First-principles data

Li5HF4 (R-3m, no. 166), +3% biaxial strain in the (0001) plane
functional: LDA
me*: 0.75 m_e

W3S2Se2Te2 (P3m1), at 1.5 GPa
functional: r²SCAN+rVV10
me*: 0.55 m_e

C2H10N2O5 (P21212)
functional: HSE06+D3(BJ)
me*: 1.68 m_e

Mg4ZnSeTe4 (Cm), +1.5% biaxial strain in the (001) plane
functional: PBEsol+D4
me*: 0.15 m_e

C2H12Ga2N2 (P21/c), +2.25% shear strain between [001] and [010]
functional: r²SCAN+D3(BJ)
remark: doubtful
me*: 1.18 m_e

KrF3 (P21/c, no. 14)
functional: rVV10
remark: doubtful
me*: 2.95 m_e

Au2HgSiSeTe3 (P1, no. 1)
functional: EV93
remark: doubtful
me*: 0.32 m_e

CdGe2Br6 (C2/m, no. 12), on the lattice of PbGe2Br6
functional: r²SCAN+rVV10
me*: 0.54 m_e

LaYO3 (P-6m2, no. 187), +1.6% biaxial strain in the (0001) plane
functional: LDA
me*: 0.52 m_e

SiF4 (C2/c, no. 15)
functional: r2SCAN
me*: 0.62 m_e

CdB2O4 (I4/m, no. 87), -1.2% uniaxial strain along [001]
functional: rev-vdW-DF2
me*: 0.61 m_e

InGaAlTe3 (Cm), +1.6% biaxial strain in the (001) plane
functional: r²SCAN+D3(BJ)
me*: 0.26 m_e

Li2ScInS4 (P2221, no. 17)
functional: r2SCAN
me*: 0.59 m_e

Mg2CdSn2S5 (R3m, no. 160)
functional: WC
me*: 0.78 m_e

C16H4Cl4N4 (P-1, no. 2), +1% biaxial strain in the (010) plane
functional: rVV10
remark: doubtful
me*: 5.24 m_e

RbMgSb (P4/nmm)
functional: r2SCAN
me*: 0.29 m_e

half-Heusler TiPtGe
functional: MS2
me*: 0.58 m_e

ordered Hg0.5Zn0.5O (R-3m, no. 166), -2.4% biaxial strain in the (10-10) plane, other dimensions held
functional: HSE06
me*: 0.39 m_e

Ba2Pd2SeS3 (P-1)
functional: HLE16
me*: 0.76 m_e

GaAl6BN8 (P3m1, no. 156), on the lattice of InAl6BN8
functional: PBEsol
me*: 0.30 m_e

LuInSe2 (R3m, no. 160)
functional: vdW-DF
me*: 0.42 m_e

Li5SbO5 (C2/m, no. 12), on the lattice of Li5BiO5
functional: HSE06
me*: 0.51 m_e

C6H7N3O3 (P21/c)
functional: optB88-vdW
remark: doubtful
me*: 4.70 m_e

BaGaBO4 (Pnma, no. 62)
functional: PBEsol
me*: 0.43 m_e